Calculated properties

Task: estimate the transition-state theory on rev-vdW-DF2//r2SCAN+rVV10 result for the reaction SiH4(g) → SiH3* + H* (dissociative adsorption) at the two atoms of one dimer (bare Si and bare Si) on clean strained-Si (001) surface (2×1, +1.5% in-plane strain) (surface supercell of 2.44 nm²) (remark: r2SCAN+rVV10 missed its lab check on barriers).
Answer: log10 of the rate of crossing the barrier in s⁻¹ (from the gas at 1 Torr, per free site, 400 °C) 3.1, log10 of the rate of crossing the barrier in s⁻¹ (from the gas at 1 Torr, per free site, 600 °C) 3.1, log10 of the rate of crossing the barrier in s⁻¹ (from the gas at 1 Torr, per free site, 800 °C) 3.1, log10 of the rate of crossing the barrier in s⁻¹ (from the gas at 1 Torr, per free site, 1000 °C) 3.2, log10 of the rate constant of crossing the barrier in s⁻¹ (from the adsorbed state, 400 °C) 10.2 and log10 of the rate constant of crossing the barrier in s⁻¹ (from the adsorbed state, 600 °C) 10.6